The reaction MoCl5 → MoCl4* + Cl* (opening one of the surface's Si-O bonds) on amorphous SiO2 with 4.1 Si-CH3 per nm² (1.45 nm² cell, gas at 10 Pa) was studied in transition-state theory on rev-vdW-DF2//r2SCAN+rVV10 (remark: this method missed its lab check on sticking probabilities; may include the release of crowding strain; one patch of a glass that a learned potential made; the product can fall back, so it assumes a further step that takes 1 s; the slab may have a lower form; with estimated vibrations), where its log10 of net reaction events per site per second at 150 °C, disregarding competing reactions equals -28.1, its log10 of net reaction events per site per second at 250 °C, disregarding competing reactions equals -25.2, its log10 of net reaction events per site per second at 350 °C, disregarding competing reactions equals -23.1 and its log10 of net reaction events per site per second at 450 °C, disregarding competing reactions equals -21.6.

The reaction MoCl5 → MoCl4* + Cl* at a full inhibitor layer of trimethoxy(propyl)silane (bound by Si(nPr)(OMe)3 → SiC5H13O2* + CH2O* + ½ H2; 2.0 per nm²), less one molecule per cell, on bare W(110) (1.48 nm² cell, gas at 10 Pa) was studied in transition-state theory on r2SCAN+rVV10 (remark: not checked against measurements; from a constrained structure, not a true saddle; other bonds change too; the product can fall back, so it assumes a further step that takes 1 s; the reference layer relaxed to a lower form; with estimated vibrations), where its log10 of net reaction events per site per second at 250 °C, disregarding competing reactions equals -0.6, its log10 of net reaction events per site per second at 400 °C, disregarding competing reactions equals -0.3 and its log10 of net reaction events per site per second at 550 °C, disregarding competing reactions equals -0.1.

Within transition-state theory on r2SCAN+rVV10, the reaction N-H* + SiPh(OMe)3 → N-SiPh(OMe)2* + MeOH (SiPh(OMe)3 = trimethoxy(phenyl)silane) on amorphous Si3N4 with 4.3 NH2 and 4.3 NH per nm² (1.16 nm² cell, gas at 10 Pa) (remark: this method missed its lab check on sticking probabilities; its edge-sharing tetrahedra may be unusually reactive; one patch of a glass that a learned potential made; the adsorbed and transition states count from slightly different forms of the surface; the slab has a lower form) is found to have a log10 of net reaction events per site per second at 150 °C, disregarding competing reactions of -7.1, a log10 of net reaction events per site per second at 250 °C, disregarding competing reactions of -6.5, a log10 of net reaction events per site per second at 350 °C, disregarding competing reactions of -6.0 and a log10 of net reaction events per site per second at 450 °C, disregarding competing reactions of -5.7.

The reaction [C2H3N3]* + Ru(tmm)(CO)3 → [C2H3N3]Ru(tmm)(CO)2* + CO (Ru(tmm)(CO)3 = tricarbonyl(trimethylenemethane)ruthenium) at a full inhibitor layer of 1,2,4-triazole (bound by triazole → C2H3N3*; 3.8 per nm²) on pristine Ru(0001) (A = 1.57 nm², P = 10 Pa) was studied in transition-state theory on optB88-vdW//r2SCAN+rVV10 (remark: not checked against measurements; from a constrained structure, not a true saddle; the separated products may be too high; with estimated vibrations), where its log10 of net reaction events per site per second at 150 °C, disregarding competing reactions equals -12.0, its log10 of net reaction events per site per second at 250 °C, disregarding competing reactions equals -10.0 and its log10 of net reaction events per site per second at 350 °C, disregarding competing reactions equals -8.5.

Within transition-state theory on HSE06-D3(BJ)//r2SCAN+rVV10, the reaction O-H* + HfCp(OMe)3 → O-Hf(OMe)3* + CpH (HfCp(OMe)3 = (cyclopentadienyl)trimethoxohafnium) on amorphous HfO<sub>2</sub> surface bearing 6.7 OH groups per nm² (A = 1.19 nm², P = 10 Pa) (remark: r2SCAN+rVV10 missed its lab check on sticking probabilities; one patch of a glass that a learned potential made; with estimated vibrations) is found to have a log10 of net reaction events per site per second at 150 °C, disregarding competing reactions of 0.7, a log10 of net reaction events per site per second at 250 °C, disregarding competing reactions of 3.1, a log10 of net reaction events per site per second at 350 °C, disregarding competing reactions of 4.0 and a log10 of net reaction events per site per second at 450 °C, disregarding competing reactions of 3.7.

Within transition-state theory on r2SCAN+rVV10, the reaction MoCl5 → MoCl4* + Cl* at a full inhibitor layer of pivalic acid (bound by tBuCOOH + OH* → C5H9O2* + H2O; 3.6 per nm²), less one molecule per cell, on amorphous Al<sub>2</sub>O<sub>3</sub> surface bearing 7.2 OH groups per nm² (A = 1.11 nm², P = 10 Pa) (remark: not checked against measurements; a surface atom is drawn up, over an unknown barrier; from a constrained structure, not a true saddle; in the adsorbed product the ligand only bridges to the surface; one patch of a glass that a learned potential made; other bonds change too; the constraint may raise the top; the slab has a lower form; with estimated vibrations) is found to have a log10 of net reaction events per site per second at 250 °C, disregarding competing reactions of -1.9, a log10 of net reaction events per site per second at 400 °C, disregarding competing reactions of -2.0 and a log10 of net reaction events per site per second at 550 °C, disregarding competing reactions of -2.3.

The reaction [C5H4N]* + Mo(PhEt)2 → [C5H4N]Mo(PhEt)* + PhEt (Mo(PhEt)2 = bis(ethylbenzene)molybdenum) at a full inhibitor layer of pyridine (bound by pyridine → C5H4N* + ½ H2; 4.6 per nm²) on pristine Mo(110) (A = 1.54 nm², P = 10 Pa) was studied in transition-state theory on rev-vdW-DF2//r2SCAN+rVV10 (remark: not checked against measurements; a structure isn't fully relaxed; from a constrained structure, not a true saddle; with estimated vibrations), where its log10 of net reaction events per site per second at 150 °C, disregarding competing reactions equals -29.3, its log10 of net reaction events per site per second at 250 °C, disregarding competing reactions equals -24.2 and its log10 of net reaction events per site per second at 350 °C, disregarding competing reactions equals -20.6.

The reaction MoO2Cl2 → MoO2Cl* + Cl* at a full inhibitor layer of acetylacetone (enol) (bound by Hacac → C5H7O2* + ½ H2; 3.4 per nm²) on bare TiN(100) slab (A = 1.78 nm², P = 10 Pa) was studied in transition-state theory on optB88-vdW//r2SCAN+rVV10 (remark: not checked against measurements; the adsorbed precursor is ionized, so this holds only at about one per cell; the product can fall back, so it assumes a further step that takes 1 s; with estimated vibrations), where its log10 of net reaction events per site per second at 250 °C, disregarding competing reactions equals -6.8, its log10 of net reaction events per site per second at 400 °C, disregarding competing reactions equals -8.4 and its log10 of net reaction events per site per second at 550 °C, disregarding competing reactions equals -9.4.

Within transition-state theory on r2SCAN+rVV10, the reaction AlHMe2 → AlMe2* + H* (AlHMe2 = hydridodimethylaluminium) on bare Cu(111) (0.88 nm² cell, gas at 10 Pa) (remark: this method missed its lab check on sticking probabilities; assumes that the H is carried off; no saddle was found) is found to have a log10 of net reaction events per site per second at 150 °C, disregarding competing reactions of 4.5, a log10 of net reaction events per site per second at 250 °C, disregarding competing reactions of 4.5, a log10 of net reaction events per site per second at 350 °C, disregarding competing reactions of 4.4 and a log10 of net reaction events per site per second at 450 °C, disregarding competing reactions of 4.4.